Simulation summary

Crystal	Symmetry	Case	Functional	Result	lab value
Fe3Co2Al	P4/mmm	-	phonons alone in PBEsol, with the spins held in order, at 300 K	phonon-limited electrical resistivity at 300 K 11.40 μΩ·cm; electron mean free path due to electron-phonon scattering at 300 K 15.3 nm	-
HfB	R-3m	spin-orbit: if heavy	the Boltzmann equation for a metal (on r2SCAN's electron-phonon coupling, with PBEsol's spin-orbit correction)	phonon-limited electrical resistivity at 300 K 18.04 μΩ·cm; phonon-limited resistivity at 300 K along the most conductive direction (r2SCAN, with any spin-orbit correction) 14.04 μΩ·cm; ratio of worst-direction to best-direction resistivity in r2SCAN, after any SOC correction 2.99; electronic mean free path ℓ at T = 300 K from r²SCAN, with any spin–orbit coupling correction included 9.5 nm; electron Drude lifetime τ_D at T = 300 K from r2SCAN, with spin–orbit correction if any 16.8 fs; r2SCAN square-wire resistivity ρ (w = 8 nm, T = 300 K, any SOC correction included) 26.6 μΩ·cm	-
MnCo7	Fm-3m	-	phonons alone in PBEsol, with the spins held in order, at 300 K	phonon-limited electrical resistivity at 300 K 22.88 μΩ·cm; electron mean free path due to electron-phonon scattering at 300 K 3.9 nm	-
Y5As4Se	I4/m	spin-orbit: if heavy	phonons alone in r2SCAN, at 300 K	phonon-limited electrical resistivity at 300 K 18.04 μΩ·cm; electronic mean free path ℓ at T = 300 K from r²SCAN, with any spin–orbit coupling correction included 17.6 nm	-
NbVTc2	Fm-3m	spin-orbit: if heavy	phonons alone in r2SCAN, at 300 K	phonon-limited electrical resistivity at 300 K 9.81 μΩ·cm; electronic mean free path ℓ at T = 300 K from r²SCAN, with any spin–orbit coupling correction included 21.4 nm	-
MnAg3	Cmmm	-	phonons alone in PBEsol, with the spins held in order, at 300 K	phonon-limited electrical resistivity at 300 K 12.73 μΩ·cm; electron mean free path due to electron-phonon scattering at 300 K 12.3 nm	-
CaCoAl4As2	R-3m	spin-orbit: if heavy	phonons alone in r2SCAN, at 300 K	phonon-limited electrical resistivity at 300 K 25.92 μΩ·cm; electronic mean free path ℓ at T = 300 K from r²SCAN, with any spin–orbit coupling correction included 18.0 nm	-
LiNbGa2	P4/mmm	spin-orbit: if heavy	phonons alone in r2SCAN, at 300 K	phonon-limited electrical resistivity at 300 K 10.43 μΩ·cm; electronic mean free path ℓ at T = 300 K from r²SCAN, with any spin–orbit coupling correction included 18.5 nm	-
Ni8Cu	I4/mmm	-	phonons alone in PBEsol, with the spins held in order, at 300 K	phonon-limited electrical resistivity at 300 K 2.22 μΩ·cm; electron mean free path due to electron-phonon scattering at 300 K 64.1 nm	-
La3Sb2Te	Immm	spin-orbit: if heavy	the Boltzmann equation for a metal (on r2SCAN's electron-phonon coupling, with PBEsol's spin-orbit correction)	phonon-limited electrical resistivity at 300 K 23.77 μΩ·cm; phonon-limited resistivity at 300 K along the most conductive direction (r2SCAN, with any spin-orbit correction) 23.02 μΩ·cm; ratio of worst-direction to best-direction resistivity in r2SCAN, after any SOC correction 1.07; electronic mean free path ℓ at T = 300 K from r²SCAN, with any spin–orbit coupling correction included 12.0 nm; electron Drude lifetime τ_D at T = 300 K from r2SCAN, with spin–orbit correction if any 18.3 fs; r2SCAN square-wire resistivity ρ (w = 8 nm, T = 300 K, any SOC correction included) 45.2 μΩ·cm	-
YB2C2	P4/mbm	spin-orbit: if heavy	phonons alone in r2SCAN, at 300 K	phonon-limited electrical resistivity at 300 K 16.88 μΩ·cm; electronic mean free path ℓ at T = 300 K from r²SCAN, with any spin–orbit coupling correction included 9.9 nm	-
FeNi2	Cmmm	-	phonons alone in PBEsol, with the spins held in order, at 300 K	phonon-limited electrical resistivity at 300 K 2.28 μΩ·cm; electron mean free path due to electron-phonon scattering at 300 K 64.5 nm	-
Y3Te4	R-3m	spin-orbit: if heavy	the Boltzmann equation for a metal (on r2SCAN's electron-phonon coupling, with PBEsol's spin-orbit correction)	phonon-limited electrical resistivity at 300 K 123.35 μΩ·cm; phonon-limited resistivity at 300 K along the most conductive direction (r2SCAN, with any spin-orbit correction) 83.96 μΩ·cm; ratio of worst-direction to best-direction resistivity in r2SCAN, after any SOC correction 23.88; electronic mean free path ℓ at T = 300 K from r²SCAN, with any spin–orbit coupling correction included 3.9 nm; electron Drude lifetime τ_D at T = 300 K from r2SCAN, with spin–orbit correction if any 7.2 fs; r2SCAN square-wire resistivity ρ (w = 8 nm, T = 300 K, any SOC correction included) 108.5 μΩ·cm	-
Ni3Ga2Ge	P6/mmm	spin-orbit: if heavy	phonons alone in r2SCAN, at 300 K	phonon-limited electrical resistivity at 300 K 9.88 μΩ·cm; electronic mean free path ℓ at T = 300 K from r²SCAN, with any spin–orbit coupling correction included 11.7 nm	-
V2WRe	Fm-3m	spin-orbit: if heavy	the Boltzmann equation for a metal (on r2SCAN's electron-phonon coupling, with PBEsol's spin-orbit correction)	phonon-limited electrical resistivity at 300 K 4.84 μΩ·cm; phonon-limited resistivity at 300 K along the most conductive direction (r2SCAN, with any spin-orbit correction) 4.84 μΩ·cm; ratio of worst-direction to best-direction resistivity in r2SCAN, after any SOC correction 1.00; electronic mean free path ℓ at T = 300 K from r²SCAN, with any spin–orbit coupling correction included 21.9 nm; electron Drude lifetime τ_D at T = 300 K from r2SCAN, with spin–orbit correction if any 24.4 fs; r2SCAN square-wire resistivity ρ (w = 8 nm, T = 300 K, any SOC correction included) 19.4 μΩ·cm	-
Mn3Si (trimanganese silicide)	I4/mmm	-	phonons alone in PBEsol, with the spins held in order, at 300 K	phonon-limited electrical resistivity at 300 K 29.04 μΩ·cm; electron mean free path due to electron-phonon scattering at 300 K 5.8 nm	Mn3Si (Fm-3m): resistivity = 160 μΩ cm (293 K)
Lu3CdO	Pm-3m	spin-orbit: if heavy	the Boltzmann equation for a metal (on r2SCAN's electron-phonon coupling, with PBEsol's spin-orbit correction)	phonon-limited electrical resistivity at 300 K 27.79 μΩ·cm; phonon-limited resistivity at 300 K along the most conductive direction (r2SCAN, with any spin-orbit correction) 27.79 μΩ·cm; ratio of worst-direction to best-direction resistivity in r2SCAN, after any SOC correction 1.00; electronic mean free path ℓ at T = 300 K from r²SCAN, with any spin–orbit coupling correction included 8.8 nm; electron Drude lifetime τ_D at T = 300 K from r2SCAN, with spin–orbit correction if any 16.8 fs; r2SCAN square-wire resistivity ρ (w = 8 nm, T = 300 K, any SOC correction included) 44.4 μΩ·cm	-
Hf3B2N2	R-3m	spin-orbit: if heavy	the Boltzmann equation for a metal (on r2SCAN's electron-phonon coupling, with PBEsol's spin-orbit correction)	phonon-limited electrical resistivity at 300 K 16.57 μΩ·cm; phonon-limited resistivity at 300 K along the most conductive direction (r2SCAN, with any spin-orbit correction) 13.67 μΩ·cm; ratio of worst-direction to best-direction resistivity in r2SCAN, after any SOC correction 2.10; electronic mean free path ℓ at T = 300 K from r²SCAN, with any spin–orbit coupling correction included 9.9 nm; electron Drude lifetime τ_D at T = 300 K from r2SCAN, with spin–orbit correction if any 10.6 fs; r2SCAN square-wire resistivity ρ (w = 8 nm, T = 300 K, any SOC correction included) 29.1 μΩ·cm	-
Y2BiTe	P6_3/mmc	spin-orbit: if heavy	the Boltzmann equation for a metal (on r2SCAN's electron-phonon coupling, with PBEsol's spin-orbit correction)	phonon-limited electrical resistivity at 300 K 38.31 μΩ·cm; phonon-limited resistivity at 300 K along the most conductive direction (r2SCAN, with any spin-orbit correction) 33.28 μΩ·cm; ratio of worst-direction to best-direction resistivity in r2SCAN, after any SOC correction 1.65; electronic mean free path ℓ at T = 300 K from r²SCAN, with any spin–orbit coupling correction included 6.3 nm; electron Drude lifetime τ_D at T = 300 K from r2SCAN, with spin–orbit correction if any 11.9 fs; r2SCAN square-wire resistivity ρ (w = 8 nm, T = 300 K, any SOC correction included) 52.1 μΩ·cm	-
ScTaC2	R-3m	spin-orbit: if heavy	the Boltzmann equation for a metal (on r2SCAN's electron-phonon coupling, with PBEsol's spin-orbit correction)	phonon-limited electrical resistivity at 300 K 21.09 μΩ·cm; phonon-limited resistivity at 300 K along the most conductive direction (r2SCAN, with any spin-orbit correction) 20.85 μΩ·cm; ratio of worst-direction to best-direction resistivity in r2SCAN, after any SOC correction 1.03; electronic mean free path ℓ at T = 300 K from r²SCAN, with any spin–orbit coupling correction included 14.2 nm; electron Drude lifetime τ_D at T = 300 K from r2SCAN, with spin–orbit correction if any 18.5 fs; r2SCAN square-wire resistivity ρ (w = 8 nm, T = 300 K, any SOC correction included) 55.0 μΩ·cm	-
YBeSi	P-6m2	spin-orbit: if heavy	phonons alone in r2SCAN, at 300 K	phonon-limited electrical resistivity at 300 K 16.08 μΩ·cm; electronic mean free path ℓ at T = 300 K from r²SCAN, with any spin–orbit coupling correction included 9.6 nm	-
VMnFe5Co	C2/m	-	phonons alone in PBEsol, with the spins held in order, at 300 K	phonon-limited electrical resistivity at 300 K 18.40 μΩ·cm; electron mean free path due to electron-phonon scattering at 300 K 5.6 nm	-
LaThSbTe	R3m	spin-orbit: if heavy	the Boltzmann equation for a metal (on r2SCAN's electron-phonon coupling, with PBEsol's spin-orbit correction)	phonon-limited electrical resistivity at 300 K 33.44 μΩ·cm; phonon-limited resistivity at 300 K along the most conductive direction (r2SCAN, with any spin-orbit correction) 33.10 μΩ·cm; ratio of worst-direction to best-direction resistivity in r2SCAN, after any SOC correction 1.03; electronic mean free path ℓ at T = 300 K from r²SCAN, with any spin–orbit coupling correction included 5.3 nm; electron Drude lifetime τ_D at T = 300 K from r2SCAN, with spin–orbit correction if any 8.4 fs; r2SCAN square-wire resistivity ρ (w = 8 nm, T = 300 K, any SOC correction included) 54.2 μΩ·cm	-
TaAlSi	Fdd2	spin-orbit: if heavy	the Boltzmann equation for a metal (on r2SCAN's electron-phonon coupling, with PBEsol's spin-orbit correction)	phonon-limited electrical resistivity at 300 K 19.28 μΩ·cm; phonon-limited resistivity at 300 K along the most conductive direction (r2SCAN, with any spin-orbit correction) 18.59 μΩ·cm; ratio of worst-direction to best-direction resistivity in r2SCAN, after any SOC correction 1.11; electronic mean free path ℓ at T = 300 K from r²SCAN, with any spin–orbit coupling correction included 10.0 nm; electron Drude lifetime τ_D at T = 300 K from r2SCAN, with spin–orbit correction if any 13.2 fs; r2SCAN square-wire resistivity ρ (w = 8 nm, T = 300 K, any SOC correction included) 36.0 μΩ·cm	-